* AuPt$_{6}$Rh in P4/mmm, neutral vacant Au site (VAu), 32-atom cell: r2SCAN meta-GGA mean outward relaxation of the nearest neighbours around the defect -0.080 angstrom, largest atomic shift in the host crystal 0.101 angstrom
* Cd4HgS3Te2 in Cm, neutral Hg-on-Te antisite (next to 2 Cd and 2 Hg), 30-atom cell: HSE06 hybrid DFT mean outward relaxation of the nearest neighbours around the defect -0.023 angstrom, largest atomic shift in the host crystal 0.800 angstrom
* InBa$_{5}$Si$_{2}$ in I4/mcm, neutral vacant Si site (VSi), 32-atom cell: r2SCAN meta-GGA mean outward relaxation of the nearest neighbours around the defect 0.012 angstrom, largest atomic shift in the host crystal 0.243 angstrom
* TiNb$_{2}$Ta$_{3}$C$_{6}$ in P1, neutral Ti-on-Nb antisite (TiNb) (site 1 of 2), 24-atom cell: r2SCAN meta-GGA mean outward relaxation of the nearest neighbours around the defect -0.023 angstrom, largest atomic shift in the host crystal 0.025 angstrom
* CdPb$_{2}$S$_{3}$ in Immm, neutral vacant Pb site (VPb), 30-atom cell: r2SCAN meta-GGA mean outward relaxation of the nearest neighbours around the defect 0.120 angstrom, largest atomic shift in the host crystal 0.282 angstrom
* Ni$_{3}$Pd$_{3}$FeMn in P4mm, neutral Ni-on-Mn antisite (NiMn), 32-atom cell: r2SCAN meta-GGA mean outward relaxation of the nearest neighbours around the defect -0.023 angstrom, largest atomic shift in the host crystal 0.034 angstrom
* Sn$_{2}$Au$_{5}$Sb$_{2}$ in C2/m, neutral Sn-on-Sb antisite (SnSb), 27-atom cell: r2SCAN meta-GGA mean outward relaxation of the nearest neighbours around the defect -0.022 angstrom, largest atomic shift in the host crystal 0.140 angstrom
* AgLaSb$_{2}$ in P4/nmm, neutral vacant Sb site (VSb) (4-fold site), 32-atom cell: r2SCAN meta-GGA mean outward relaxation of the nearest neighbours around the defect -0.215 angstrom, largest atomic shift in the host crystal 0.216 angstrom
* thallium arsenic selenide (Tl$_{3}$AsSe$_{3}$) in R3m, neutral As-on-Se antisite (AsSe), 28-atom cell: r2SCAN meta-GGA mean outward relaxation of the nearest neighbours around the defect -0.012 angstrom, largest atomic shift in the host crystal 0.102 angstrom
* Al$_{5}$Cu$_{7}$Ti in C2, neutral vacant Cu site (VCu) (site 3 of 3), 26-atom cell: r2SCAN meta-GGA mean outward relaxation of the nearest neighbours around the defect -0.053 angstrom, largest atomic shift in the host crystal 0.095 angstrom
* CuPdHf$_{4}$ in Cmmm, neutral Pd-on-Cu antisite (PdCu), 36-atom cell: r2SCAN meta-GGA mean outward relaxation of the nearest neighbours around the defect 0.012 angstrom, largest atomic shift in the host crystal 0.028 angstrom
* cadmium tin diarsenide (CdSnAs$_{2}$) in P$\bar{4}$m2, neutral Cd-on-As antisite (CdAs), 32-atom cell: r2SCAN meta-GGA mean outward relaxation of the nearest neighbours around the defect 0.198 angstrom, largest atomic shift in the host crystal 0.334 angstrom
* In$_{4}$Co$_{2}$La$_{3}$ in P3, neutral La-on-Co antisite (LaCo) (6-fold site), 27-atom cell: DFT (PBEsol) mean outward relaxation of the nearest neighbours around the defect 0.382 angstrom, largest atomic shift in the host crystal 0.424 angstrom
* AuTeSe in P2/c, neutral vacant Au site (VAu) (4-fold site), 24-atom cell: r2SCAN meta-GGA mean outward relaxation of the nearest neighbours around the defect 0.124 angstrom, largest atomic shift in the host crystal 0.357 angstrom
* Ga$_{2}$PAs in P1, neutral As-on-P antisite (AsP) (site 2 of 4), 32-atom cell: r2SCAN meta-GGA mean outward relaxation of the nearest neighbours around the defect 0.059 angstrom, largest atomic shift in the host crystal 0.066 angstrom
* half-Heusler CuMgSb, neutral vacant Mg site (VMg), 24-atom cell: r2SCAN meta-GGA mean outward relaxation of the nearest neighbours around the defect -0.061 angstrom, largest atomic shift in the host crystal 0.061 angstrom
* Al$_{4}$Au$_{2}$YSi in P4/nmm, neutral Si-on-Au antisite (SiAu) (5-fold site), 32-atom cell: r2SCAN meta-GGA mean outward relaxation of the nearest neighbours around the defect 0.023 angstrom, largest atomic shift in the host crystal 0.077 angstrom
* Ga5AlAs5Sb in Pm, neutral Ga vacancy (site 4 of 5), 24-atom cell: r2SCAN meta-GGA mean outward relaxation of the nearest neighbours around the defect -0.240 angstrom, largest atomic shift in the host crystal 0.384 angstrom
* Al$_{2}$CuRh$_{2}$FeTi$_{2}$ in P$\bar{4}$m2, neutral Ti-on-Rh antisite (TiRh) (site 1 of 2), 32-atom cell: r2SCAN meta-GGA mean outward relaxation of the nearest neighbours around the defect 0.027 angstrom, largest atomic shift in the host crystal 0.081 angstrom
* PtCo$_{2}$ in I4/mmm, neutral vacant Co site (VCo), 27-atom cell: DFT (PBEsol) mean outward relaxation of the nearest neighbours around the defect 0.008 angstrom, largest atomic shift in the host crystal 0.100 angstrom
* Ga$_{6}$PAs$_{5}$ in P$\bar{4}$m2, neutral P-on-As antisite (PAs) (site 2 of 3), 24-atom cell: r2SCAN meta-GGA mean outward relaxation of the nearest neighbours around the defect -0.061 angstrom, largest atomic shift in the host crystal 0.062 angstrom
* BaFeCoP2 in I-4m2, neutral Fe-on-Co antisite, 25-atom cell: r2SCAN meta-GGA mean outward relaxation of the nearest neighbours around the defect -0.019 angstrom, largest atomic shift in the host crystal 0.020 angstrom
* LaNi6Cu6 in C2/m, neutral Cu vacancy (site 2 of 3), 26-atom cell: r2SCAN meta-GGA mean outward relaxation of the nearest neighbours around the defect -0.014 angstrom, largest atomic shift in the host crystal 0.255 angstrom
* PdYAs$_{2}$ in C2/m, neutral Y-on-Pd antisite (YPd), 32-atom cell: r2SCAN meta-GGA mean outward relaxation of the nearest neighbours around the defect 0.100 angstrom, largest atomic shift in the host crystal 0.238 angstrom